Calculated properties

compound; system; method; remark; binding energy Eb of the oxygen 1s level with respect to the vacuum level of the surface without adsorbates (calibrated to one measured line) [eV]; binding energy offset of the oxygen 1s photoemission peak from the substrate's own peak [eV]
monoclinic HfO2 with a fluorinated (001) face carrying bridging fluorine at an areal density of 7.6 nm⁻²; "surface O atom (bonded to 2 Hf, and to Al of the adsorbate; 0.2 Å below the adsorbate-free surface's top heavy atom) beside intact adsorbed AlCl3, surface concentration Γ = 0.95 nm⁻²"; PBEsol ΔSCF on r²SCAN+rVV10 geometries; "its lab check passed, but had no case like this; one of several forms of this termination; the surface is metastable, as it has a lower form"; 536.86; 0.35